First-principles data

Crystal & Space group & System & Theory & Remark & Result \\
\hline
tetragonal Cd4SnSe5 & I4/mmm, No. 139 & -0.75% uniaxial strain along [110] & r²SCAN & - & V/N 23.7 Å³ per atom \\
orthorhombic BaSr2RhO5 & Immm, No. 71 & - & PET-MAD-S 1.6 (machine-learned potential) & - & lowest q = 0 optical phonon frequency ν_opt (minus sign if imaginary) 50.10 1/cm \\
Ti3Pb & Pm-3m & - & GGA-PBEsol & - & DOS within ~0.2 eV of EF 1.539 states/eV per atom; mean Fermi speed 1.967 10⁵ m/s; polycrystalline shear modulus in the Voigt-Reuss-Hill approximation 29.99 GPa; Young's modulus (Voigt–Reuss–Hill average) 82.87 GPa; single-crystal elastic constant C11 121.5 GPa; single-crystal elastic constant C12 114.2 GPa \\
HgPb2SnS4 & C2/m & - & GGA-PBEsol & without LO-TO splitting & highest Γ-point phonon frequency 234 1/cm \\